First-principles data

Crystal, Symmetry, Method, Shear elastic modulus [GPa], Young's modulus of elasticity [GPa], Poisson's ratio (μ), Theoretical density [g cm⁻³], B [GPa], A^U
RhPBr2, P3m1, r2SCAN+rVV10, 19.2, 49.9, 0.30, 5.57, 37.8, 4.9
La8As3TeSe4, R-3m, r2SCAN+rVV10, 39.4, 99.7, 0.27, 6.29, 71.2, 1.8
CuMgGeO4, Imma, r2SCAN meta-GGA, 66.9, 177, 0.33, 5.12, 169, 1.7
Hf2InN, P6_3/mmc, r2SCAN meta-GGA, 96.3, 240, 0.24, 12, 156, 0.12